Calculated properties

| Compound | Symmetry | System | Method | Remark | Result |
|---|---|---|---|---|---|
| bazirite (ZrBaSi3O9) | - | -3% (0001) biaxial strain | PET-MAD-S 1.6+D3(BJ) (machine-learned potential) | - | strain energy 13.48 meV atom⁻¹; mean biaxial stress (tension positive) -5.223 GPa |
| HgSrBaAs2 | P3m1, no. 156 | +1.5% strain applied along the [1-100] axis | PET-MAD-S 1.6 (machine-learned potential) | - | strain energy 0.998 meV atom⁻¹; axial stress under uniaxial loading (tensile positive) 0.682 GPa |
| TiSi3O8 | P-4m2, no. 115 | +1% strain applied along the [001] axis | r2SCAN meta-GGA | - | strain energy 0.419 meV atom⁻¹; axial stress under uniaxial loading (tensile positive) 0.730 GPa |
| B4 ZnO | - | biaxially strained by +3% in the (0001) plane, cell otherwise fixed | Tersoff (force field) | - | strain energy 20.48 meV atom⁻¹; mean biaxial stress (tension positive) 8.737 GPa |
| MoWTaP3 | P3m1, no. 156 | +4.5% strain applied along the [0001] axis | DFT-LDA | - | strain energy 31.37 meV atom⁻¹; axial stress under uniaxial loading (tensile positive) 15.47 GPa |
| Al2GaN3 | P3m1, no. 156 | biaxially strained by +1% in the (0001) plane, cell otherwise fixed | PET-OMAD-S (machine-learned potential) | - | strain energy 3.183 meV atom⁻¹; mean biaxial stress (tension positive) 4.643 GPa |
| Ge3Si8C | Cm | -4.5% uniaxial strain along [100], other dimensions held | r2SCAN meta-GGA | doubtful | strain energy 15.23 meV atom⁻¹ |
| WHfO4 | P21, no. 4 | biaxially strained by +3% in the (001) plane, cell otherwise fixed | DFT (PBE) | - | strain energy 28.55 meV atom⁻¹; mean biaxial stress (tension positive) 13.30 GPa |
| Ga8TeSe7 | P3m1 | +1% uniaxial strain along [11-20] | PBE+D3(BJ) | - | strain energy 0.557 meV atom⁻¹; axial stress under uniaxial loading (tensile positive) 0.797 GPa |
| ordered Mg0.75Zn0.25O | R-3m, no. 166 | ε = +1% along [0001], all other strain components zero | PBE+D3(BJ) | - | strain energy 0.858 meV atom⁻¹; axial stress under uniaxial loading (tensile positive) 3.309 GPa |
| Co2NiAg | P3m1 | +1% uniaxial strain along [0001], other dimensions held | EAM (force field) | - | strain energy 0.928 meV atom⁻¹; axial stress under uniaxial loading (tensile positive) 2.296 GPa |
| ordered Hg0.25Zn0.75S | P-4m2, no. 115 | -2.4% (001) biaxial strain | CHGNet 0.3.0 (machine-learned potential) | - | strain energy 4.520 meV atom⁻¹; mean biaxial stress (tension positive) -1.263 GPa |
| HfTiCN | P4/mmm, no. 123 | -2% (001) biaxial strain | PET-MAD-S 1.6 (machine-learned potential) | - | strain energy 18.16 meV atom⁻¹; mean biaxial stress (tension positive) -13.99 GPa |
| In2GaAl4P7 | Imm2 | +1% biaxial strain in the (001) plane, other dimensions held | MACE-MPA-0 (machine-learned potential) | - | strain energy 2.587 meV atom⁻¹; mean biaxial stress (tension positive) 1.822 GPa |
| Pb2P2S7 | C2, no. 5 | ε = +1% along [001], all other strain components zero | PET-OMat-S (machine-learned potential) | doubtful: it relaxed to a cell whose proportions differ from the given one's by over 8% | strain energy 0.406 meV atom⁻¹; axial stress under uniaxial loading (tensile positive) 0.449 GPa |
| NbTaLiNaO6 | R3, no. 146 | -1% (10-10) biaxial strain | DFT (PBE) | - | strain energy 1.886 meV atom⁻¹; mean biaxial stress (tension positive) -2.352 GPa |
| Co6HfZr2Si6 | C2/m | +1.6% biaxial strain in the (001) plane | CHGNet 0.3.0 (machine-learned potential) | - | strain energy 3.537 meV atom⁻¹; mean biaxial stress (tension positive) 2.574 GPa |
| WSSe | - | 2D sheet, biaxially strained in plane by -1.5% | DFT (PBE) | - | strain energy 7.223 meV atom⁻¹; mean in-plane 2D stress (positive = tensile) -2.552 N/m |
| alpha-Si3N4 | - | +1.6% strain applied along the [11-20] axis | PET-MAD-S 1.6 (machine-learned potential) | - | strain energy 2.850 meV atom⁻¹; axial stress under uniaxial loading (tensile positive) 5.467 GPa |
| hexagonal GeSb4Te7 | P-3m1, no. 164 | -0.8% (0001) biaxial strain | rVV10 | - | strain energy 0.901 meV atom⁻¹; mean biaxial stress (tension positive) -0.549 GPa |
| ordered Ge0.75Sn0.25 | P-3m1, no. 164 | -1.6% (0001) biaxial strain | DFT (PBEsol) | - | strain energy 6.396 meV atom⁻¹; mean biaxial stress (tension positive) -2.420 GPa |
| NiPtCo2Fe2 | P4mm, no. 99 | biaxially strained by +2.4% in the (001) plane, cell otherwise fixed | EAM (force field) | - | strain energy 16.55 meV atom⁻¹; mean biaxial stress (tension positive) 9.008 GPa |
| ordered In0.75Al0.25Sb | Cm, no. 8 | +1% (010) biaxial strain | PET-OMat-S+D3(BJ) (machine-learned potential) | - | strain energy 1.717 meV atom⁻¹; mean biaxial stress (tension positive) 0.797 GPa |
| baddeleyite-type TaNO | - | -1.2% strain applied along the [001] axis | PET-OMAD-S (machine-learned potential) | - | strain energy 1.981 meV atom⁻¹; axial stress under uniaxial loading (tensile positive) -4.878 GPa |